| Formula | System | Theory | Remark | log10 of the uptake rate ratio of Cu(111) to SiOCH at 250 °C | log10 of the uptake rate ratio of Cu(111) to SiOCH at 400 °C |
|---|---|---|---|---|---|
| bare Cu(111) versus methylated amorphous SiO2 (a model of SiOCH), with 2.8 Si-CH3 and 1.4 OH per nm² | initial uptake of Si2Cl6 after the inhibitor (dimethylamino)trimethylsilane (100 Pa; a full layer wherever it stays), precursor at 10 Pa | transition-state theory on rev-vdW-DF2//r2SCAN+rVV10 (no better than guessing on published processes) | this method missed its lab check on sticking probabilities; first steps on ideal surfaces, not a film's selectivity; one patch of a glass that a learned potential made; the slab may have a lower form; this approach missed its lab check on selectivity; uptake on Cu(111) may be too low; uptake on SiOCH may be too low | 7.3 | 5.9 |